First-principles data

Calculations on the dissociation of adsorbed RuO4 into adsorbed RuO3 and O on CO-precovered Ru(0001) (7.9 CO per nm²) (A = 1.02 nm²) with RPBE//rev-vdW-DF2 (remark: a bond is so stretched that an adsorbate may be little more than its pieces; an adsorbed state may be short-lived; it may split as it lands; a ligand has nearly left the adsorbed molecule; the top lies below the separated reactants or products) yield a forward barrier Ea,fwd, referenced to the adsorbed reactant of -0.09 eV.
With r²SCAN+rVV10//rev-vdW-DF2, we obtain for the reaction MoO(OH)I2* → MoO2I2* + H* on Mo(321) (remark: the same calculation in rev-vdW-DF2 missed its lab check; a bond is so stretched that an adsorbate may be little more than its pieces; the barrier may be far too high, as the path may not begin at the reactant's lowest pose) a forward barrier Ea,fwd, referenced to the adsorbed reactant of 0.84 eV.